Calculated properties

Crystal; Case; Theory; Remark; Reaction energy with both reactants and products at infinite separation [eV]; Energy change from separated reactants to products still adsorbed on the surface [eV]; E_des (product) [eV]
alpha-cristobalite SiO₂ (101) surface, single silanol coverage 4.9 /nm²; "reaction Mg-O-H* + Hf(NMe2)4 → Mg-O-Hf(NMe2)3* + HNMe2 (next cycle's ligand exchange; following O-H* + MgCp2 → O-Mg(C5H5)* + CpH and then O-Mg(C5H5)* + H2O → O-Mg(OH)* + CpH; the grafted Mg is bonded to two O and one OH of the surface), in-plane supercell area 1.63 nm²"; HSE06-D3(BJ)//r²SCAN+rVV10; "not checked against measurements; the reference surface relaxed to a lower form"; -1.14; -2.33; 1.19